{"formula": "HfO2", "sg": "Pca21", "case": "Sc on Hf's site next to Ti on Hf's site, charge 0, spin 1/2, about C1 symmetry, nucleus: Hf with 7 O at 2.03 to 2.26 Å, 4.65 Å from the atom with the most spin", "xc": "HSE06", "remark": "a lower, rearranged state exists; the electron may be partly the host's own", "spin density integrated over the atom's Voronoi cell [electrons]": 0.001}
{"formula": "β-Si3N4", "case": "Si(N)-Mg(Si) associate, charge -2, spin 1/2, on the N site with 3 Si at a mean 1.74 Å, about Cs symmetry, nucleus: Si with 4 N at 1.69 to 1.74 Å, 4.14 Å from the atom with the most spin, mean of 2 alike", "xc": "HSE06", "spin density integrated over the atom's Voronoi cell [electrons]": 0.009, "s-orbital spin population in the atom's PAW sphere [electrons]": 0.002, "p-projected spin magnetization within the atom's PAW sphere [electrons]": 0.004, "integrated d spin density inside the atomic PAW sphere [electrons]": 0.002}
{"formula": "hexagonal La2O3", "case": "Hf(La)-Hf(La) associate, charge -1, spin 1/2, about C1 symmetry, nucleus: Hf with 5 O at 2.05 to 2.16 Å, part of the defect, 7.63 Å from the atom with the most spin", "xc": "HSE06", "remark": "this charge is never the stable one; the cell is far too small for this state", "spin density integrated over the atom's Voronoi cell [electrons]": 0.002, "integrated d spin density inside the atomic PAW sphere [electrons]": 0.001}
{"formula": "diamond cubic Si", "case": "O(i)-Se(Si) associate, charge +1, spin 1/2, about Cs symmetry, nucleus: Si with 4 Si at 2.35 to 2.36 Å, 5.83 Å from the atom with the most spin, mean of 2 alike", "xc": "DD-PBE0 on HSE06 geometries", "remark": "probably depends on the cell's size", "spin density integrated over the atom's Voronoi cell [electrons]": 0.008}
{"formula": "zircon-type ZrSiO4", "case": "H(i)-La(Zr) associate, charge +1, spin 1/2, about C1 symmetry, nucleus: La with 8 O at 2.29 to 2.58 Å, part of the defect, 2.58 Å from the atom with the most spin", "xc": "DD-PBE0 on HSE06 geometries", "remark": "this charge is never the stable one", "spin density integrated over the atom's Voronoi cell [electrons]": 0.007}
{"formula": "4H-SiC", "case": "point defect Mo(i), 4H polytype, charge +3, spin 3/2, about C3v symmetry, nucleus: Si with 4 C at 1.88 to 1.91 Å, 3.69 Å from the atom with the most spin, mean of 3 alike", "xc": "DD-PBE0 on HSE06 geometries", "remark": "the ground state is unsure", "spin density integrated over the atom's Voronoi cell [electrons]": 0.012}
{"formula": "zinc-blende InP", "sg": "F-43m", "case": "point defect In(P), charge 0, spin 1, about C3v symmetry, nucleus: P with 4 In at 2.53 to 2.56 Å, 4.34 Å from the atom with the most spin, mean of 3 alike", "xc": "HSE06", "spin density integrated over the atom's Voronoi cell [electrons]": 0.029, "s-orbital spin population in the atom's PAW sphere [electrons]": 0.001, "p-projected spin magnetization within the atom's PAW sphere [electrons]": 0.014, "integrated d spin density inside the atomic PAW sphere [electrons]": 0.001}
{"formula": "α-Al2O3", "sg": "R-3c", "case": "Zr(Al)-Mg(Al) associate, charge -1, spin 1/2, about C1 symmetry, nucleus: Zr with 6 O at 1.97 to 2.21 Å, part of the defect and with the most spin", "xc": "DD-PBE0 on HSE06 geometries", "spin density integrated over the atom's Voronoi cell [electrons]": 0.707}
{"formula": "zinc-blende SiGe", "sg": "F-43m", "case": "Re on Si's site, an ordered alloy, charge 0, spin 1/2, about D2d symmetry, nucleus: Re with 4 Ge at 2.42 to 2.43 Å, part of the defect and with the most spin", "xc": "HSE06", "spin density integrated over the atom's Voronoi cell [electrons]": 0.947, "s-orbital spin population in the atom's PAW sphere [electrons]": 0.015, "integrated d spin density inside the atomic PAW sphere [electrons]": 0.837}
{"formula": "wurtzite GaN", "case": "point defect Ru(Ga), charge -1, spin 2, about Cs symmetry, nucleus: Ru with 4 N at 2.13 to 2.16 Å, part of the defect and with the most spin", "xc": "DD-PBE0 on HSE06 geometries", "remark": "the ground state is unsure", "spin density integrated over the atom's Voronoi cell [electrons]": 2.998}
{"formula": "zinc-blende GaP", "sg": "F-43m", "case": "Si(Ga)-O(P) associate, charge +1, spin 1/2, about Cs symmetry, nucleus: Ga with 3 P at 2.33 to 2.36 Å, with the most spin, mean of 2 alike", "xc": "HSE06", "remark": "this charge is never the stable one", "spin density integrated over the atom's Voronoi cell [electrons]": 0.241, "s-orbital spin population in the atom's PAW sphere [electrons]": 0.038, "p-projected spin magnetization within the atom's PAW sphere [electrons]": 0.130, "integrated d spin density inside the atomic PAW sphere [electrons]": 0.001}
{"formula": "monoclinic ZrO2", "sg": "P21/c", "case": "point defect Hg(Zr), charge -1, spin 1/2, about C1 symmetry, nucleus: Hg with 6 O at 2.12 to 2.43 Å, part of the defect, 2.2 Å from the atom with the most spin", "xc": "HSE06", "remark": "this charge is never the stable one", "spin density integrated over the atom's Voronoi cell [electrons]": 0.191, "s-orbital spin population in the atom's PAW sphere [electrons]": -0.027, "p-projected spin magnetization within the atom's PAW sphere [electrons]": -0.014, "integrated d spin density inside the atomic PAW sphere [electrons]": 0.215}
{"formula": "rutile TiO2", "case": "F(O)-Al(Ti) associate, charge +1, spin 1/2, about C1 symmetry, nucleus: Al with 5 O at 1.85 to 1.94 Å and 1 F at 1.92 Å, part of the defect, 1.94 Å from the atom with the most spin", "xc": "DD-PBE0 on HSE06 geometries", "spin density integrated over the atom's Voronoi cell [electrons]": -0.006}
{"formula": "diamond-cubic Ge", "case": "vanadium interstitial, at the measured lattice, charge +1, spin 2, about Td symmetry, nucleus: Ge with 4 Ge at 2.44 to 2.45 Å, 6.19 Å from the atom with the most spin, mean of 12 alike", "xc": "HSE06", "remark": "a mean over unlike nuclei or directions", "spin density integrated over the atom's Voronoi cell [electrons]": 0.004, "p-projected spin magnetization within the atom's PAW sphere [electrons]": 0.001}
{"formula": "bixbyite Y2O3", "case": "point defect Cu(Y), charge 0, spin 1, on the Y site with 6 O at a mean 2.28 Å, about S6 symmetry, nucleus: Cu with 6 O at 2.13 Å, part of the defect and with the most spin", "xc": "DD-PBE0 on HSE06 geometries", "spin density integrated over the atom's Voronoi cell [electrons]": 0.992}
{"formula": "rutile SnO2", "sg": "P42/mnm", "case": "vanadium-on-Sn substitution, charge 0, spin 1/2, about D2h symmetry, nucleus: Sn with 6 O at 2.05 to 2.10 Å, 3.69 Å from the atom with the most spin, mean of 4 alike", "xc": "r2SCAN on HSE06 geometries", "spin density integrated over the atom's Voronoi cell [electrons]": 0.000}